First-principles data

Calculations on neutral H in an interstitial position in Zr3PdAu2Zn3 (P-62m) (27-atom supercell, referenced to the pure elements) with GGA-PBEsol yield a defect formation energy of -0.14 eV.
With GGA-PBEsol, we obtain for the (11-20) surface of CsLiTlBi (R3m) (7.3 Å film) an electron affinity of 2.76 eV.
With r²SCAN, we obtain for a neutral Sn antisite on the Pt site in ScPtNiSn (F-43m) (supercell of 32 atoms) a mean outward shift of the defect site's first shell of neighbours of 0.158 Å and a largest shift of a host atom of 0.621 Å.
Calculations on C replacing N in Na5MoNO4 (Cmcm) (site fraction 1/4) with RS-DDH (remark: doubtful: differences from other cells or methods may come from unequal k-meshes, smearings or other settings) yield a largest spin moment on one atom of 0.436 μB.
With r²SCAN, we obtain for a neutral missing O atom (site 3 of 3) in La2MoO6 (P2_1/c) (36-atom supercell, referenced to the pure elements) (remark: doubtful: two programs disagree under PBEsol) a defect formation energy of 4.18 eV.
Calculations on the (100) surface of CuClI (P-1) (8.1 Å film) with r²SCAN yield a work function of 6.40 eV.
Calculations on SrMg4Ga2 (Cmmm) with r2SCAN+SOC yield a density of states within about 0.2 eV of the Fermi level of 0.391 states/eV per atom.
Calculations on a neutral Se-on-Rh antisite in LaRh6Se8 (R-3) (30-atom cell, from the pure elements) with GGA-PBEsol yield a defect formation energy of 1.40 eV.
With HSE, we obtain for a neutral O vacancy in LiSr2AgO4 (P4/mmm) (32-atom cell) a computed widest gap near the Fermi level of 1.259 eV and a computed gap between filled and empty levels of 1.259 eV.
With r²SCAN, we obtain for Sc3GeTe2 (Fddd) an energy of formation of -1.28 eV per atom.
With r²SCAN, we obtain for the (100) surface of LaPdAuSn2 (P4/nmm) (9.2 Å film) a mean distance to the nearest neighbour of 2.793 Å, a distance between the film's outermost nuclei of 7.766 Å and a shortest distance between two atoms of 2.601 Å.
Calculations on TiVO4(010) surface (Imm2) (7.5 Å thick film) with HSEsol yield an ionization potential of 5.76 eV.
With r2SCAN+rVV10, we obtain for ordered Hf0.5Ti0.5TaSe4 (P-1) a volume of 22.9 Å³ per atom.
Calculations on Sr2CaSe3 (Cmcm) with MACE-MPA-0 (machine-learned potential) yield a volume of 29.9 Å³ per atom.
With r²SCAN, we obtain for WPd3 (I4/mmm) a computed band gap of 0.00 eV.
Calculations on Ga substituting for B in chalcopyrite CuBSe2 (I-42d) (1 in 8) with HSE yield a computed widest gap near the Fermi level of 2.481 eV and a computed gap between filled and empty levels of 2.481 eV.